formula  system  method  remark  result
pristine (100) face of TiN  ordered monolayer of the amine C10H6F17N (R-NH2 → RNH2*, R = 1H,1H,2H,2H-perfluorodecyl), 2.8 molecules per square nanometre, with 1 in the computational cell  optB88-vdW on rev-vdW-DF2 geometries  this kind of calculation missed its lab check; such changes were mostly too negative; noisy by about 0.05 eV  change in work function after coating (Δφ) -0.30 eV
pristine Cu(100)  ordered monolayer of the alcohol C12H26O (R-OH → RO* + ½ H2, R = dodecyl), 4.51 molecules per square nanometre, with 2 in the computational cell  rev-vdW-DF2  this kind of calculation missed its lab check; such changes were mostly too negative  change in work function after coating (Δφ) -1.15 eV
pristine (10-10) face of AlN  ordered monolayer of the carboxylic acid C12H25NO2 (R-COOH → RCOO* + H*, R = 11-aminoundecyl, H* on a surface anion), 4.32 molecules per square nanometre, with 2 in the computational cell  optB88-vdW on rev-vdW-DF2 geometries  this kind of calculation missed its lab check; such changes were mostly too negative  Φ_coated − Φ_uncoated (step in E_vac at zero band bending) -0.94 eV
pristine Ta(110)  ordered monolayer of the phosphonic acid C18H39O3P (R-PO(OH)2 → RPO3* + H2, R = octadecyl), 4.35 molecules per square nanometre, with 1 in the computational cell  r2SCAN+rVV10 on rev-vdW-DF2 geometries  this kind of calculation missed its lab check; such changes were mostly too negative  change in work function after coating (Δφ) -2.34 eV
adsorbate-free monoclinic ZrO2(-111) surface  ordered monolayer of the sulfonic acid C4H10O3S (R-SO3H → RSO3* + H*, R = butyl, H* on a surface anion), 4.51 molecules per square nanometre, with 2 in the computational cell  rev-vdW-DF2  this kind of calculation missed its lab check; such changes were mostly too negative  Φ_coated − Φ_uncoated (step in E_vac at zero band bending) -0.87 eV
uncovered (110) surface of TiO2 with the rutile structure  ordered monolayer of the phosphonic acid C11H25O3P (R-PO(OH)2 → RPO3H* + H*, R = undecyl, H* on a surface anion), 3.49 molecules per square nanometre, with 2 in the computational cell  r2SCAN+rVV10 on rev-vdW-DF2 geometries  this kind of calculation missed its lab check; sensitive to the slab's thickness; such changes were mostly too negative; protons moved, so the layer isn't quite the equation's product  Φ_coated − Φ_uncoated (step in E_vac at zero band bending) -1.43 eV
pristine Ti(0001)  ordered monolayer of the thiol C6H6S (R-SH → RS* + ½ H2, R = phenyl), 4.49 molecules per square nanometre, with 2 in the computational cell  rev-vdW-DF2  this kind of calculation missed its lab check; r2SCAN+rVV10's magnetism here may be an artefact; such changes were mostly too negative; a ring has leant over, and binds through its carbons; without spin, though the layer may be magnetic  change in work function after coating (Δφ) -1.72 eV
bare CoSi2(111), ending in a Si-Co-Si trilayer  ordered monolayer of the carboxylic acid C11H5F17O2 (R-COOH → RCOO* + ½ H2, R = 1H,1H,2H,2H-perfluorodecyl), 2.34 molecules per nm², 2 per cell  rev-vdW-DF2  this kind of calculation missed its lab check; such changes were mostly too negative  change in work function after coating (Δφ) -1.08 eV
pristine (10-10) face of GaN  ordered monolayer of the amine C6H7N (R-NH2 → RNH2*, R = phenyl), 2.43 molecules per square nanometre, with 2 in the computational cell  rev-vdW-DF2  this kind of calculation missed its lab check; such changes were mostly too negative; protons moved, so the layer isn't quite the equation's product  Φ_coated − Φ_uncoated (step in E_vac at zero band bending) -1.04 eV
bare Ir(111)  ordered monolayer of the phosphonic acid C8H19O3P (R-PO(OH)2 → RPO3* + H2, R = octyl), 5.24 molecules per nm², 1 per cell  rev-vdW-DF2  this kind of calculation missed its lab check; such changes were mostly too negative  change in work function after coating (Δφ) -2.08 eV
uncovered (110) surface of GeO2 with the rutile structure  ordered monolayer of the alcohol C18H38O (R-OH → RO* + H*, R = octadecyl, H* on a surface anion), 2.8 molecules per square nanometre, with 1 in the computational cell  rev-vdW-DF2  this kind of calculation missed its lab check; sensitive to the slab's thickness; such changes were mostly too negative  Φ_coated − Φ_uncoated (step in E_vac at zero band bending) -1.46 eV
pristine Au(111)  ordered monolayer of the phosphonic acid C4H11O3P (R-PO(OH)2 → RPO3* + H2, R = butyl), 3.92 molecules per square nanometre, with 2 in the computational cell  r2SCAN+rVV10 on rev-vdW-DF2 geometries  this kind of calculation missed its lab check; such changes were mostly too negative; without the herringbone reconstruction  change in work function after coating (Δφ) 0.29 eV
uncovered (10-10) surface of hexagonal wurtzite-type ZnO  ordered monolayer of the phosphonic acid C2H7O3P (R-PO(OH)2 → RPO3H* + H*, R = ethyl, H* on a surface anion), 3.98 molecules per square nanometre, with 2 in the computational cell  optB88-vdW on rev-vdW-DF2 geometries  this kind of calculation missed its lab check; such changes were mostly too negative; a proton has passed between the heads, so the equation gives their average form  Φ_coated − Φ_uncoated (step in E_vac at zero band bending) -0.25 eV
bare Ni(111)  ordered monolayer of the sulfonic acid C4H10O3S (R-SO3H → RSO3* + ½ H2, R = butyl), 3.85 molecules per nm², 1 per cell  rev-vdW-DF2  this kind of calculation missed its lab check; such changes were mostly too negative  change in work function after coating (Δφ) -0.48 eV
clean h-La2O3(0001) surface  ordered monolayer of the carboxylic acid C5H10O2 (R-COOH → RCOO* + H*, R = butyl, H* on a surface anion), 2.99 molecules per square nanometre, with 2 in the computational cell  BEEF-vdW on rev-vdW-DF2 geometries  this kind of calculation missed its lab check; such changes were mostly too negative; includes a rearrangement of the surface  Φ_coated − Φ_uncoated (step in E_vac at zero band bending) -0.82 eV
pristine Al(111)  ordered monolayer of the carboxylic acid C7H5F9O2 (R-COOH → RCOO* + ½ H2, R = 1H,1H,2H,2H-perfluorohexyl), 2.42 molecules per square nanometre, with 1 in the computational cell  optB88-vdW on rev-vdW-DF2 geometries  this kind of calculation missed its lab check; such changes were mostly too negative; noisy by about 0.05 eV; a thicker slab binds a little more weakly  change in work function after coating (Δφ) -0.75 eV
pristine (100) face of MgO  ordered monolayer of the amine C4H11N (R-NH2 → RNH2*, R = butyl), 4.55 molecules per square nanometre, with 2 in the computational cell  rev-vdW-DF2  this kind of calculation missed its lab check; such changes were mostly too negative  Φ_coated − Φ_uncoated (step in E_vac at zero band bending) -1.53 eV
α-quartz SiO2(0001) with 9.7 geminal silanols per nm²  ordered monolayer of the aminosilane C10H16F9NSi (O-H* + R-SiMe2(NMe2) → O-SiMe2R* + HNMe2, R = 1H,1H,2H,2H-perfluorohexyl), 1.95 molecules per nm², 2 per cell  BEEF-vdW on rev-vdW-DF2 geometries  this kind of calculation missed its lab check; such changes were mostly too negative  Φ_coated − Φ_uncoated (step in E_vac at zero band bending) -0.04 eV
pristine Ag(111)  ordered monolayer of the carboxylic acid C12H24O3 (R-COOH → RCOO* + ½ H2, R = 11-hydroxyundecyl), 5.56 molecules per square nanometre, with 2 in the computational cell  BEEF-vdW on rev-vdW-DF2 geometries  this kind of calculation missed its lab check; such changes were mostly too negative  change in work function after coating (Δφ) 0.66 eV
pristine (110) face of RuO2  ordered monolayer of the phosphonic acid C12H27O3P (R-PO(OH)2 → RPO3H* + H*, R = dodecyl, H* on a surface anion), 2.55 molecules per square nanometre, with 1 in the computational cell  r2SCAN+rVV10 on rev-vdW-DF2 geometries  this kind of calculation missed its lab check; r2SCAN+rVV10's magnetism here may be an artefact; such changes were mostly too negative; without spin, though the layer may be magnetic  change in work function after coating (Δφ) -0.87 eV
theta-TaN(0001) terminated by Ta  ordered monolayer of the amine C6H7N (R-NH2 → RNH2*, R = phenyl), 4.48 molecules per square nanometre, with 2 in the computational cell  optB88-vdW on rev-vdW-DF2 geometries  this kind of calculation missed its lab check; such changes were mostly too negative; noisy by about 0.05 eV; a ring has leant over, and binds through its carbons  change in work function after coating (Δφ) -2.30 eV
pristine Rh(111)  ordered monolayer of the amine C18H39N (R-NH2 → RNH2*, R = octadecyl), 4.02 molecules per square nanometre, with 1 in the computational cell  BEEF-vdW on rev-vdW-DF2 geometries  this kind of calculation missed its lab check; such changes were mostly too negative  change in work function after coating (Δφ) -2.79 eV
pristine (100) face of ZrN  ordered monolayer of the amine C12H27N (R-NH2 → RNH2*, R = dodecyl), 4.77 molecules per square nanometre, with 1 in the computational cell  optB88-vdW on rev-vdW-DF2 geometries  this kind of calculation missed its lab check; such changes were mostly too negative; noisy by about 0.05 eV; its size may be too small, as electrons can leak through the layer  change in work function after coating (Δφ) -1.13 eV
pristine (110) face of NiAl  ordered monolayer of the phosphonic acid C11H23O3P (R-PO(OH)2 → RPO3H* + ½ H2, R = undec-10-enyl), 4.33 molecules per square nanometre, with 1 in the computational cell  BEEF-vdW on rev-vdW-DF2 geometries  this kind of calculation missed its lab check; such changes were mostly too negative  change in work function after coating (Δφ) -1.57 eV
bare Pt(111)  ordered monolayer of the alkyne C20H38 (R-C≡CH → RCC* + ½ H2, R = octadecyl), 3.75 molecules per nm², 1 per cell  rev-vdW-DF2  this kind of calculation missed its lab check; such changes were mostly too negative  change in work function after coating (Δφ) -2.35 eV
uncovered (110) surface of SnO2 with the rutile structure  ordered monolayer of the alcohol C4H10O (R-OH → RO* + H*, R = butyl, H* on a surface anion), 3.11 molecules per square nanometre, with 2 in the computational cell  BEEF-vdW on rev-vdW-DF2 geometries  this kind of calculation missed its lab check; sensitive to the slab's thickness; such changes were mostly too negative  Φ_coated − Φ_uncoated (step in E_vac at zero band bending) -1.21 eV
pristine Pd(111)  ordered monolayer of the phosphonic acid C8H19O3P (R-PO(OH)2 → RPO3H* + ½ H2, R = octyl), 5.09 molecules per square nanometre, with 1 in the computational cell  optB88-vdW on rev-vdW-DF2 geometries  this kind of calculation missed its lab check; r2SCAN+rVV10's magnetism here may be an artefact; such changes were mostly too negative; noisy by about 0.05 eV  change in work function after coating (Δφ) -1.62 eV
bare tetragonal SrTiO3(001), SrO-ended  ordered monolayer of the alcohol C10H5F17O (R-OH → RO* + H*, R = 1H,1H,2H,2H-perfluorodecyl, H* on a surface anion), 1.65 molecules per square nanometre, with 1 in the computational cell  optB88-vdW on rev-vdW-DF2 geometries  this kind of calculation missed its lab check; such changes were mostly too negative  Φ_coated − Φ_uncoated (step in E_vac at zero band bending) 0.39 eV
adsorbate-free monoclinic WO3(001) surface  ordered monolayer of C6H6O (R-OH → RO* + H*, R = phenyl, H* on a surface anion), 3.69 molecules per square nanometre, with 2 in the computational cell  r2SCAN+rVV10 on rev-vdW-DF2 geometries  this kind of calculation missed its lab check; such changes were mostly too negative; protons moved, so the layer isn't quite the equation's product  Φ_coated − Φ_uncoated (step in E_vac at zero band bending) -1.27 eV
bare Ru(0001)  ordered monolayer of the alcohol C10H5F17O (R-OH → RO* + ½ H2, R = 1H,1H,2H,2H-perfluorodecyl), 2.65 molecules per nm², 1 per cell  r2SCAN+rVV10 on rev-vdW-DF2 geometries  this kind of calculation missed its lab check; such changes were mostly too negative  change in work function after coating (Δφ) -0.70 eV
Al2O3(1-102) (α phase, clean surface)  ordered monolayer of the sulfonic acid C8H18O3S (R-SO3H → RSO3* + H*, R = octyl, H* on a surface anion), 2.74 molecules per square nanometre, with 2 in the computational cell  BEEF-vdW on rev-vdW-DF2 geometries  this kind of calculation missed its lab check; such changes were mostly too negative  Φ_coated − Φ_uncoated (step in E_vac at zero band bending) -0.19 eV